Relaxed structures from a DFT study of these cases:
- a Si dangling bond (backed by two Si and one Ge) with added NH2 near the interface of HfO2/SiO2 on Si0.75Ge0.25(001) strained to Si
- a Si dangling bond (backed by two Si and one Ge) near the interface of HfO2/SiO2 on Si0.75Ge0.25(001) strained to Si

They can include metastable forms and reference structures, such as a clean host or a free molecule. Learned potentials proposed many of the starting structures, and made any amorphous part.

A periodic cell (Ge22H5Hf33NO130Si100), relaxed in r2SCAN:
291
Lattice="10.8885 0 0 0 10.8885 0 1.0626 -0.3853 38.1647" pbc="T T T"
O 2.84 2.766 0.079
O 8.309 8.137 0.127
Si 4.046 3.863 0.225
Si 9.474 9.272 0.203
Si 1.592 1.75 0.329
Si 1.996 7.059 0.296
Si 4.067 9.39 0.282
Si 7.203 6.982 0.403
Si 7.5 1.803 0.489
Si 9.14 3.573 0.487
Ge 2.824 0.058 1.543
Si 0.241 8.139 1.501
Si 8.512 0.052 1.637
Si 5.674 2.775 1.61
Si 3.067 5.507 1.64
Ge 5.585 8.181 1.631
Ge 8.3 5.391 1.735
Ge 0.064 2.755 1.766
Si 4.291 1.376 2.94
Ge 1.554 4.212 2.998
Si 9.805 6.791 2.964
Si 1.516 9.522 2.971
Ge 7.016 9.615 2.971
Si 6.912 4.092 3.136
Si 4.332 6.807 3.111
Si 9.763 1.294 3.176
Ge 8.398 8.16 4.349
Si 5.609 0.042 4.375
Ge 2.928 2.736 4.359
Si 8.341 2.714 4.428
Si 0.198 5.508 4.436
Si 2.907 8.2 4.371
Si 0.254 -0.045 4.471
Si 5.646 5.472 4.515
Si 1.584 1.367 5.804
Si 6.972 1.369 5.756
Si 4.254 4.105 5.787
Si 9.73 4.096 5.781
Si 7.037 6.831 5.825
Si 1.562 6.853 5.758
Si 4.28 9.549 5.769
Si 9.736 9.52 5.777
Ge 8.351 0.003 7.139
Ge 5.607 2.718 7.148
Si 2.961 0.041 7.167
Si 0.204 2.732 7.16
Ge 2.901 5.481 7.164
Si 8.404 5.472 7.172
Ge 11.064 8.148 7.173
Si 5.651 8.195 7.166
Si 9.732 1.37 8.529
Ge 6.994 4.121 8.544
Si 4.311 6.82 8.546
Ge 1.564 9.567 8.545
Si 4.287 1.369 8.589
Si 1.537 4.103 8.55
Si 9.717 6.798 8.602
Si 7.002 9.535 8.563
Si 5.684 0.026 9.937
Si 11.032 0.001 9.915
Si 2.941 2.79 9.904
Si 5.625 5.47 9.947
Si 8.352 8.183 9.945
Ge 8.352 2.698 9.952
Si 11.089 5.445 9.952
Ge 2.956 8.173 9.959
Si 1.549 1.392 11.141
Si 9.695 4.111 11.289
Si 1.554 6.802 11.33
Si 6.977 6.831 11.295
Si 4.365 9.561 11.293
Si 6.994 1.341 11.401
Si 4.303 4.111 11.356
Si 9.685 9.543 11.354
Ge 2.955 0.103 12.521
Ge 11.049 2.656 12.552
Si 2.968 5.525 12.706
Ge 8.326 5.472 12.698
Si 11.083 8.175 12.681
Si 8.326 -0.03 12.806
Si 5.647 2.726 12.762
Ge 5.67 8.191 12.758
Ge 1.558 4.063 13.895
Si 1.631 9.586 13.877
Si 4.298 1.315 14.09
Si 9.761 1.314 14.073
Si 9.737 6.843 14.085
Si 6.973 4.096 14.16
Si 4.224 6.901 14.19
Ge 7.024 9.523 14.365
Si 2.644 2.49 15.232
Si 10.911 5.204 15.239
Si 0.54 0.17 15.305
Si 8.7 2.965 15.324
Si 3.242 8.758 15.348
Si 5.832 5.75 15.451
Si 5.052 10.392 15.453
Si 8.245 7.825 15.632
O 1.573 1.361 15.749
O 9.806 4.096 15.81
O 7.059 6.737 15.894
H 0.788 5.812 16.348
O 3.066 3.292 16.583
O 8.159 2.194 16.668
O 11.176 10.242 16.716
O 2.464 8.646 16.829
O 5.114 5.391 16.873
O 8.896 8.062 17.13
N 5.332 10.676 17.122
H 6.187 0.202 17.46
H 4.561 0.007 17.735
Si 1.265 9.356 17.683
Si 2.596 3.368 18.126
O 6.476 3.546 18.083
Si 7.863 2.717 18.17
O 1.07 3.959 18.244
O 10.034 5.899 18.175
Si 5.311 4.651 18.285
Si 9.782 7.489 18.369
O 11.212 8.247 18.393
O 2.692 1.886 18.749
O 9.232 3.453 18.668
O 3.826 4.209 18.802
Si 10.508 4.479 18.819
O 1.963 10.262 18.835
O 7.453 1.473 19.104
O 5.938 5.583 19.455
Si 2.057 0.75 19.691
O 8.999 7.731 19.799
O 0.557 1.274 20.05
O 6.664 10.075 20.149
Si 7.529 0.548 20.421
O 10.733 4.724 20.391
O 9.122 0.26 20.614
O 2.92 0.56 21.038
Si 6.384 5.185 20.964
Si 10.389 1.032 21.224
O 7.829 4.527 21.23
Si 9.192 7.986 21.392
Hf 5.995 8.791 21.467
O 5.282 4.151 21.594
O 6.382 6.655 21.674
O 7.061 1.229 21.799
O 3.248 5.75 21.822
O 10.36 8.952 21.753
Hf 9.713 4.461 21.994
O 4.145 8.223 22.044
O 10.03 2.414 22.068
O 9.319 6.576 22.245
O 7.851 8.567 22.218
O 2.848 3.132 22.323
Si 3.885 4.356 22.349
O 1.546 7.69 22.309
O 11.049 0.277 22.499
Si 3.009 7.177 22.53
O 5.396 10.268 22.733
Hf 3.14 1.027 22.951
O 11.289 4.81 23.308
Hf 0.69 9.226 23.287
O 2.582 9.946 23.45
Hf 7.577 6.631 23.497
Hf 6.574 0.845 23.691
O 4.896 1.949 23.741
O 1.587 1.809 23.898
O 3.836 4.591 24.007
O 6.466 5 23.977
Hf 10.431 1.533 24.124
O 8.856 4.857 24.111
O 8.404 1.972 24.164
O 3.342 7.198 24.205
O 5.875 7.608 24.204
Hf 1.842 3.823 24.335
Hf 4.436 9.185 24.284
O 11.459 7.82 24.82
Hf 10.425 6.025 24.895
O 8.727 7.446 24.949
O 10.632 10.592 24.893
O 6.215 10.142 25.049
Hf 5.034 5.913 25.143
O 3.71 0.33 25.215
Hf 7.498 3.598 25.172
O 10.994 3.067 25.419
O 1.376 5.472 25.628
O 6.575 1.664 25.701
Hf 4.536 2.19 25.88
O 2.712 3.004 26.059
O 5.582 4.002 26.088
Hf 2.153 7.309 26.17
O 3.711 8.765 26.186
O 6.696 6.261 26.481
O 3.755 6.014 26.667
O 8.597 9.76 26.681
O 9.785 5.985 26.769
Hf 6.813 -0.255 26.915
Hf 8.293 7.577 26.944
Hf 10.516 10.409 26.949
O 1.45 0.766 27.006
O 1.276 9.11 27.027
O 7.991 3.747 27.063
Hf 3.014 10.464 27.062
O 9.918 1.442 27.188
Hf 0.934 2.705 27.317
O 4.687 0.879 27.509
O 6.488 8.805 27.714
Hf 6.505 4.905 28.05
O 1.941 6.894 28.23
O 9.968 7.935 28.179
O 7.261 1.122 28.347
O 10.384 3.902 28.359
Hf 8.871 2.483 28.535
O 2.236 3.78 28.477
O 4.9 3.657 28.61
Hf 3.374 5.461 28.652
O 8.017 6.162 28.707
Hf 9.95 5.843 28.911
O 5.219 6.377 29.005
O 2.765 9.711 29.024
O 10.614 10.324 29.031
Hf 0.828 8.501 29.137
Hf 5.593 1.869 29.361
O 0.918 1.856 29.503
Hf 5.759 8.317 29.546
O 7.294 3.458 29.559
O 5.405 10.474 29.816
O 3.723 1.496 30.051
O 11.063 6.925 30.271
O 9.272 1.869 30.429
Hf 2.35 2.958 30.358
O 2.9 5.101 30.538
O 7.376 8.193 30.523
Hf 10.893 0.479 30.742
Hf 3.602 10.352 30.677
O 9.531 4.656 30.891
O 4.396 8.458 31.044
O 0.911 9.35 31.044
O 5.844 2.494 31.393
Hf 7.922 3.232 31.551
O 1.94 0.846 31.756
O 1.046 3.676 31.808
Si 10.568 4.492 32.111
Si 7.703 8.392 32.093
O 3.494 3.368 32.227
O 7.064 4.918 32.224
Hf 11.156 7.857 32.3
O 9.873 0.082 32.432
O 2.384 7.2 32.416
O 9.163 7.83 32.358
O 7.454 9.94 32.464
Hf 2.505 5.172 32.615
Si 4.825 2.589 32.669
O 7.797 1.693 32.782
O 11.225 5.801 32.779
O 6.49 7.579 32.907
O 3.203 9.825 32.855
O 4.255 1.104 33.037
Si 8.399 0.233 33.076
Si 2.741 0.464 33.145
O 4.714 5.931 33.092
Hf 4.044 7.939 33.117
O 9.744 3.574 33.207
Si 6.364 5.926 33.24
O 5.433 3.309 34.002
O 11.187 8.711 34.089
O 1.915 0.77 34.461
O 2.429 5.176 34.577
O 8.252 0.05 34.699
O 7.174 5.826 34.654
Si 9.966 3.422 34.871
O 3.405 7.59 34.972
O 11.495 2.873 35.205
O 8.775 2.493 35.408
O 9.627 4.901 35.411
O 9.248 7.457 35.393
O 3.476 2.532 35.477
Si 5.104 2.786 35.529
Si 10.747 8.125 35.52
Si 1.944 1.952 35.582
Si 8.478 6.048 35.611
Si 2.428 6.428 35.599
Si 7.793 1.225 35.709
O 6.181 1.551 35.661
O 11.809 6.959 35.876
O 5.439 3.78 36.781
O 10.808 9.199 36.769
O 1.849 1.263 37.045
O 2.836 5.854 37.068
O 7.865 5.971 37.113
O 8.116 0.761 37.213
H 5.782 9.579 37.24
H 10.7 3.623 37.334
O 4.015 7.907 37.97

A periodic cell (Ge22H5Hf33NO130Si100), relaxed in r2SCAN:
291
Lattice="10.8885 0 0 0 10.8885 0 1.0626 -0.3853 38.1647" pbc="T T T"
O 2.829 2.771 0.082
O 8.297 8.141 0.13
Si 4.035 3.868 0.228
Si 9.463 9.276 0.206
Si 1.58 1.754 0.332
Si 1.985 7.063 0.299
Si 4.055 9.395 0.285
Si 7.191 6.986 0.406
Si 7.489 1.808 0.492
Si 9.129 3.577 0.49
Ge 2.812 0.062 1.546
Si 0.23 8.143 1.504
Si 8.5 0.056 1.64
Si 5.663 2.779 1.613
Si 3.056 5.511 1.643
Ge 5.574 8.186 1.634
Ge 8.289 5.395 1.738
Ge 0.053 2.759 1.769
Si 4.279 1.381 2.942
Ge 1.543 4.216 3.001
Si 9.794 6.795 2.966
Si 1.505 9.527 2.974
Ge 7.005 9.619 2.974
Si 6.901 4.096 3.138
Si 4.321 6.811 3.114
Si 9.752 1.298 3.179
Si 5.598 0.047 4.378
Ge 2.917 2.741 4.362
Si 8.33 2.718 4.431
Si 0.186 5.512 4.439
Si 2.896 8.204 4.374
Ge 8.387 8.165 4.352
Si 0.243 -0.041 4.474
Si 5.635 5.477 4.518
Si 1.573 1.372 5.807
Si 6.96 1.373 5.759
Si 4.242 4.11 5.79
Si 9.718 4.101 5.783
Si 7.025 6.835 5.827
Si 1.551 6.858 5.761
Si 9.725 9.524 5.779
Si 4.269 9.553 5.772
Ge 8.34 0.008 7.142
Si 2.949 0.046 7.17
Ge 5.595 2.722 7.151
Si 11.081 2.736 7.163
Ge 2.889 5.485 7.167
Si 8.393 5.477 7.175
Si 5.64 8.199 7.168
Ge 11.052 8.152 7.176
Si 9.721 1.374 8.532
Ge 6.982 4.125 8.547
Si 4.299 6.825 8.549
Ge 1.552 9.571 8.548
Si 4.276 1.373 8.591
Si 1.526 4.107 8.553
Si 9.706 6.802 8.605
Si 6.99 9.54 8.566
Si 5.673 0.03 9.94
Si 11.02 0.006 9.918
Si 2.929 2.794 9.906
Si 5.614 5.474 9.95
Si 8.341 8.187 9.948
Ge 8.34 2.702 9.955
Si 11.078 5.449 9.954
Ge 2.944 8.178 9.962
Si 1.538 1.396 11.144
Si 9.684 4.115 11.292
Si 1.543 6.807 11.333
Si 6.965 6.835 11.297
Si 4.353 9.565 11.296
Si 6.982 1.345 11.404
Si 4.291 4.116 11.359
Si 9.674 9.547 11.357
Ge 2.944 0.108 12.524
Ge 11.038 2.66 12.555
Si 2.957 5.529 12.709
Ge 8.315 5.477 12.7
Si 11.071 8.179 12.684
Si 8.314 -0.026 12.809
Si 5.635 2.73 12.765
Ge 5.659 8.194 12.761
Ge 1.546 4.067 13.898
Si 1.619 9.59 13.879
Si 4.287 1.32 14.093
Si 9.749 1.318 14.076
Si 9.725 6.847 14.087
Si 6.962 4.1 14.162
Si 4.213 6.905 14.193
Ge 7.012 9.527 14.368
Si 2.632 2.494 15.235
Si 10.899 5.208 15.242
Si 0.528 0.174 15.307
Si 8.688 2.97 15.326
Si 3.229 8.762 15.351
Si 5.821 5.754 15.454
Si 5.04 10.396 15.455
Si 8.233 7.83 15.635
O 1.562 1.365 15.752
O 9.794 4.1 15.813
O 7.048 6.741 15.897
H 0.776 5.817 16.351
O 3.054 3.296 16.587
O 8.146 2.199 16.67
O 11.165 10.246 16.718
O 2.453 8.65 16.831
O 5.104 5.394 16.876
O 8.885 8.066 17.133
N 5.319 10.676 17.125
H 6.174 0.201 17.465
H 4.548 0.004 17.739
Si 1.254 9.36 17.685
Si 2.584 3.373 18.129
O 6.463 3.548 18.089
Si 7.851 2.72 18.173
O 1.058 3.963 18.247
O 10.022 5.903 18.178
Si 5.299 4.654 18.289
Si 9.771 7.494 18.372
O 11.201 8.251 18.396
O 9.22 3.457 18.67
O 2.68 1.891 18.753
O 3.813 4.214 18.805
Si 10.496 4.484 18.822
O 1.952 10.267 18.837
O 7.444 1.474 19.106
O 5.927 5.587 19.458
Si 2.045 0.754 19.694
O 8.988 7.736 19.802
O 11.434 1.278 20.053
O 6.652 10.079 20.153
Si 7.518 0.552 20.424
O 10.721 4.728 20.394
O 9.11 0.262 20.62
O 2.908 0.564 21.041
Si 6.372 5.189 20.967
Si 10.377 1.036 21.228
O 7.818 4.531 21.234
Si 9.181 7.99 21.395
Hf 5.984 8.795 21.471
O 5.27 4.155 21.597
O 6.37 6.658 21.678
O 7.049 1.234 21.802
O 3.237 5.754 21.826
O 10.349 8.955 21.756
Hf 9.701 4.464 21.997
O 4.134 8.227 22.047
O 10.019 2.418 22.072
O 9.308 6.58 22.248
O 7.84 8.571 22.221
O 2.837 3.136 22.326
O 1.535 7.694 22.313
Si 3.874 4.36 22.352
O 11.038 0.281 22.503
Si 2.998 7.181 22.533
O 5.385 10.271 22.736
Hf 3.129 1.03 22.954
O 11.278 4.814 23.311
Hf 0.679 9.23 23.291
Hf 7.566 6.635 23.501
O 2.571 9.95 23.453
Hf 6.562 0.85 23.694
O 4.885 1.953 23.744
O 1.576 1.813 23.902
O 3.825 4.595 24.011
O 6.455 5.004 23.981
Hf 10.42 1.537 24.128
O 8.844 4.861 24.115
O 8.393 1.976 24.167
O 3.331 7.202 24.209
O 5.864 7.612 24.207
Hf 1.831 3.827 24.338
Hf 4.425 9.19 24.287
O 11.448 7.824 24.824
Hf 10.414 6.029 24.899
O 10.62 10.596 24.897
O 8.716 7.45 24.953
Hf 5.023 5.917 25.146
O 6.204 10.146 25.052
O 3.698 0.334 25.218
Hf 7.487 3.602 25.175
O 10.983 3.071 25.423
O 1.364 5.476 25.632
O 6.564 1.668 25.704
Hf 4.525 2.194 25.883
O 2.701 3.008 26.063
O 5.571 4.006 26.091
Hf 2.142 7.313 26.173
O 3.7 8.769 26.19
O 6.685 6.265 26.484
O 3.744 6.018 26.67
O 8.586 9.764 26.684
O 9.774 5.989 26.773
Hf 6.802 -0.251 26.918
Hf 8.282 7.58 26.948
O 1.439 0.77 27.009
O 1.265 9.114 27.03
Hf 10.505 10.413 26.953
O 7.98 3.751 27.067
Hf 3.003 10.468 27.066
O 9.907 1.446 27.191
Hf 0.923 2.709 27.321
O 4.676 0.883 27.512
O 6.477 8.81 27.717
Hf 6.494 4.909 28.053
O 1.93 6.898 28.233
O 9.957 7.939 28.182
O 7.249 1.127 28.35
O 10.373 3.907 28.363
Hf 8.86 2.488 28.538
O 2.224 3.784 28.481
O 4.889 3.661 28.613
Hf 3.363 5.465 28.655
O 8.006 6.166 28.71
Hf 9.938 5.847 28.914
O 5.208 6.381 29.008
O 2.754 9.715 29.028
O 10.603 10.328 29.035
Hf 0.817 8.505 29.14
Hf 5.581 1.873 29.365
O 0.907 1.86 29.506
Hf 5.748 8.321 29.549
O 7.283 3.462 29.563
O 5.394 10.478 29.82
O 3.712 1.501 30.054
O 11.052 6.929 30.275
O 9.26 1.873 30.432
Hf 2.339 2.962 30.361
O 2.888 5.105 30.541
O 7.365 8.197 30.526
Hf 10.882 0.483 30.746
Hf 3.591 10.356 30.68
O 9.519 4.66 30.894
O 4.384 8.463 31.047
O 0.9 9.354 31.048
O 5.832 2.498 31.397
Hf 7.911 3.236 31.554
O 1.929 0.85 31.759
O 1.035 3.68 31.811
Si 10.556 4.496 32.114
Si 7.691 8.396 32.096
O 3.482 3.372 32.23
O 7.053 4.922 32.227
Hf 11.144 7.861 32.303
O 9.862 0.086 32.436
O 2.373 7.204 32.419
O 9.152 7.834 32.361
O 7.443 9.944 32.467
Hf 2.494 5.176 32.619
Si 4.814 2.593 32.673
O 7.786 1.697 32.786
O 11.214 5.805 32.782
O 6.479 7.583 32.91
O 3.192 9.829 32.858
O 4.244 1.108 33.04
Si 8.388 0.238 33.079
Si 2.73 0.468 33.148
O 4.703 5.935 33.095
Hf 4.033 7.943 33.12
O 9.732 3.578 33.21
Si 6.353 5.93 33.243
O 5.421 3.313 34.005
O 11.176 8.716 34.092
O 1.904 0.774 34.464
O 2.418 5.181 34.58
O 8.241 0.054 34.702
O 7.163 5.83 34.657
Si 9.955 3.426 34.873
O 3.394 7.594 34.975
O 11.483 2.878 35.207
O 8.763 2.497 35.411
O 9.615 4.905 35.414
O 9.237 7.461 35.396
O 3.465 2.537 35.48
Si 5.092 2.79 35.532
Si 10.736 8.129 35.523
Si 1.933 1.956 35.585
Si 8.467 6.052 35.614
Si 2.417 6.432 35.602
Si 7.782 1.229 35.712
O 6.169 1.555 35.664
O 11.797 6.963 35.879
O 5.427 3.784 36.784
O 10.797 9.203 36.772
O 1.837 1.267 37.048
O 2.825 5.858 37.071
O 7.853 5.976 37.116
O 8.105 0.765 37.216
H 5.771 9.583 37.243
H 10.689 3.627 37.337
O 4.003 7.912 37.973

A periodic cell (Ge22H5Hf33NO130Si100), relaxed in r2SCAN:
291
Lattice="10.8885 0 0 0 10.8885 0 1.0626 -0.3853 38.1647" pbc="T T T"
O 2.85 2.774 0.077
O 8.318 8.144 0.126
Si 4.056 3.871 0.223
Si 9.483 9.279 0.202
Si 1.601 1.758 0.328
Si 2.006 7.067 0.295
Si 4.077 9.398 0.28
Si 7.212 6.989 0.403
Si 7.51 1.811 0.488
Si 9.15 3.581 0.486
Ge 2.834 0.065 1.542
Si 0.251 8.147 1.5
Si 8.522 0.06 1.636
Si 5.684 2.783 1.608
Si 3.078 5.515 1.639
Ge 5.595 8.19 1.63
Ge 8.311 5.399 1.734
Ge 0.074 2.763 1.765
Si 4.301 1.384 2.938
Ge 1.565 4.22 2.997
Si 9.816 6.799 2.962
Si 1.527 9.53 2.97
Ge 7.027 9.623 2.97
Si 6.923 4.1 3.135
Si 4.342 6.815 3.11
Si 9.773 1.302 3.175
Ge 8.41 8.169 4.348
Si 5.621 0.051 4.374
Ge 2.939 2.745 4.358
Si 8.352 2.722 4.428
Si 0.209 5.516 4.435
Si 2.918 8.208 4.37
Si 0.265 -0.037 4.47
Si 5.657 5.481 4.514
Si 1.595 1.376 5.803
Si 6.983 1.378 5.756
Si 4.265 4.114 5.786
Si 9.741 4.105 5.78
Si 7.048 6.839 5.824
Si 1.573 6.863 5.757
Si 9.748 9.529 5.775
Si 4.293 9.557 5.768
Ge 8.363 0.012 7.138
Ge 5.619 2.729 7.147
Si 2.973 0.051 7.166
Si 0.216 2.741 7.159
Ge 2.913 5.49 7.163
Si 8.416 5.481 7.172
Si 5.664 8.203 7.166
Ge 11.075 8.157 7.173
Si 9.744 1.379 8.527
Si 1.55 4.112 8.55
Ge 7.006 4.131 8.545
Si 4.323 6.829 8.546
Ge 1.577 9.576 8.543
Si 4.3 1.379 8.587
Si 9.729 6.807 8.602
Si 7.015 9.544 8.563
Si 5.696 0.036 9.935
Si 11.045 0.01 9.912
Si 2.954 2.8 9.903
Si 5.639 5.481 9.95
Si 8.366 8.193 9.947
Ge 8.364 2.707 9.952
Si 11.101 5.455 9.951
Ge 2.968 8.182 9.958
Si 1.558 1.405 11.138
Si 9.707 4.121 11.288
Si 1.567 6.812 11.33
Si 6.986 6.846 11.299
Si 4.378 9.57 11.29
Si 7.009 1.347 11.4
Si 4.316 4.12 11.358
Si 9.703 9.552 11.354
Ge 2.96 0.108 12.512
Ge 11.06 2.667 12.554
Si 2.981 5.536 12.707
Ge 8.338 5.484 12.695
Si 11.101 8.185 12.684
Si 8.339 -0.026 12.802
Si 5.665 2.735 12.763
Ge 5.683 8.21 12.764
Ge 1.571 4.076 13.895
Si 1.654 9.593 13.883
Si 4.293 1.332 14.077
Si 9.772 1.318 14.068
Si 9.749 6.852 14.083
Si 6.991 4.106 14.16
Si 4.237 6.912 14.19
Ge 7.03 9.547 14.37
Si 2.645 2.501 15.239
Si 10.923 5.214 15.239
Si 0.55 0.175 15.303
Si 8.716 2.971 15.322
Si 5.846 5.762 15.447
Si 3.268 8.768 15.362
Si 5.046 10.45 15.457
Si 8.255 7.843 15.622
O 1.565 1.38 15.747
O 9.82 4.102 15.808
O 7.065 6.758 15.89
H 0.798 5.826 16.347
O 3.075 3.295 16.591
O 8.169 2.201 16.662
O 11.19 10.245 16.71
O 2.476 8.645 16.832
O 5.128 5.403 16.87
N 5.164 0.13 17.076
O 8.897 8.084 17.125
H 5.386 1.099 17.249
Si 1.279 9.363 17.683
H 5.558 10.444 17.808
Si 2.585 3.385 18.13
O 6.437 3.506 18.055
Si 7.854 2.714 18.163
O 1.057 3.975 18.228
O 10.026 5.913 18.163
Si 5.307 4.647 18.276
Si 9.785 7.504 18.36
O 11.22 8.25 18.383
O 9.209 3.478 18.659
O 2.678 1.919 18.773
O 3.815 4.237 18.797
Si 10.495 4.493 18.807
O 1.955 10.265 18.844
O 7.459 1.485 19.116
O 5.966 5.562 19.442
Si 2.062 0.754 19.688
O 9.002 7.744 19.791
O 11.444 1.268 20.052
O 6.648 10.07 20.127
Si 7.527 0.54 20.413
O 10.725 4.729 20.38
O 9.119 0.244 20.611
O 2.922 0.563 21.04
Si 6.389 5.181 20.962
Si 10.384 1.024 21.22
O 7.83 4.522 21.242
Si 9.195 7.989 21.385
Hf 5.994 8.794 21.474
O 5.28 4.153 21.588
O 6.382 6.656 21.663
O 7.061 1.208 21.799
O 3.247 5.75 21.821
O 10.365 8.948 21.752
Hf 9.718 4.458 21.989
O 4.144 8.222 22.031
O 10.026 2.41 22.061
O 9.318 6.576 22.235
O 7.854 8.571 22.211
O 2.85 3.134 22.325
Si 3.886 4.359 22.348
O 1.546 7.689 22.312
O 11.041 0.274 22.5
Si 3.01 7.178 22.527
O 5.39 10.27 22.735
Hf 3.145 1.027 22.947
O 11.291 4.809 23.304
Hf 0.692 9.227 23.287
Hf 7.581 6.631 23.489
O 2.585 9.946 23.451
Hf 6.576 0.844 23.694
O 4.901 1.951 23.742
O 1.588 1.807 23.893
O 3.839 4.595 24.006
O 6.468 5.003 23.974
Hf 10.433 1.533 24.12
O 8.859 4.858 24.108
O 8.405 1.974 24.161
O 3.346 7.202 24.202
O 5.878 7.611 24.193
Hf 1.845 3.821 24.331
Hf 4.436 9.189 24.288
O 11.46 7.821 24.821
Hf 10.428 6.025 24.892
O 8.728 7.446 24.944
O 10.634 10.595 24.895
O 6.219 10.142 25.049
Hf 5.038 5.917 25.139
O 3.715 0.329 25.217
Hf 7.5 3.6 25.168
O 10.997 3.068 25.416
O 1.379 5.473 25.625
O 6.579 1.665 25.703
Hf 4.54 2.191 25.88
O 2.715 3.004 26.056
O 5.586 4.005 26.084
Hf 2.155 7.309 26.169
O 3.715 8.764 26.19
O 6.698 6.265 26.478
O 3.758 6.015 26.664
O 8.601 9.762 26.68
O 9.788 5.988 26.766
Hf 6.817 -0.253 26.915
Hf 8.297 7.579 26.94
Hf 10.52 10.412 26.949
O 1.454 0.768 27.007
O 1.28 9.112 27.027
O 7.994 3.749 27.06
Hf 3.018 10.466 27.064
O 9.922 1.445 27.189
Hf 0.937 2.707 27.315
O 4.69 0.881 27.51
O 6.492 8.808 27.713
Hf 6.508 4.908 28.046
O 1.943 6.895 28.228
O 9.972 7.938 28.176
O 7.265 1.125 28.347
O 10.388 3.906 28.357
Hf 8.875 2.488 28.534
O 2.24 3.782 28.475
O 4.904 3.659 28.607
Hf 3.378 5.463 28.649
O 8.021 6.165 28.703
Hf 9.953 5.847 28.908
O 5.223 6.379 29.003
O 2.769 9.713 29.025
O 10.618 10.326 29.032
Hf 0.832 8.504 29.136
Hf 5.597 1.873 29.36
O 0.922 1.859 29.503
Hf 5.764 8.319 29.545
O 7.298 3.462 29.558
O 5.409 10.476 29.815
O 3.727 1.499 30.051
O 11.066 6.929 30.27
O 9.276 1.873 30.428
Hf 2.355 2.96 30.357
O 2.904 5.103 30.536
O 7.381 8.195 30.523
Hf 10.898 0.482 30.742
Hf 3.607 10.354 30.677
O 9.535 4.66 30.889
O 4.401 8.461 31.043
O 0.916 9.353 31.044
O 5.848 2.499 31.392
Hf 7.926 3.236 31.55
O 1.945 0.849 31.756
O 1.051 3.68 31.807
Si 10.572 4.496 32.109
Si 7.708 8.396 32.092
O 3.498 3.371 32.226
O 7.07 4.922 32.224
Hf 11.161 7.861 32.299
O 9.878 0.086 32.432
O 2.389 7.204 32.414
O 9.168 7.834 32.358
O 7.459 9.944 32.463
Hf 2.51 5.175 32.614
Si 4.83 2.593 32.668
O 7.801 1.697 32.781
O 11.23 5.805 32.777
O 6.495 7.583 32.907
O 3.209 9.829 32.854
O 4.261 1.108 33.036
Si 8.404 0.238 33.075
Si 2.746 0.468 33.144
O 4.72 5.934 33.092
Hf 4.05 7.942 33.116
O 9.749 3.579 33.206
Si 6.37 5.929 33.24
O 5.439 3.313 34
O 11.194 8.716 34.088
O 1.922 0.774 34.461
O 2.434 5.181 34.576
O 8.257 0.055 34.699
O 7.181 5.83 34.653
Si 9.972 3.426 34.869
O 3.411 7.595 34.971
O 11.501 2.878 35.203
O 8.781 2.498 35.407
O 9.633 4.906 35.41
O 9.255 7.462 35.392
O 3.483 2.538 35.475
Si 5.11 2.792 35.528
Si 10.754 8.13 35.519
Si 1.951 1.958 35.581
Si 8.485 6.053 35.61
Si 2.434 6.433 35.598
Si 7.799 1.23 35.709
O 6.187 1.557 35.661
O 11.815 6.964 35.876
O 5.446 3.787 36.779
O 10.816 9.205 36.767
O 1.856 1.27 37.044
O 2.844 5.861 37.067
O 7.873 5.978 37.113
O 8.124 0.767 37.213
H 5.792 9.586 37.239
H 10.711 3.631 37.332
O 4.025 7.914 37.968
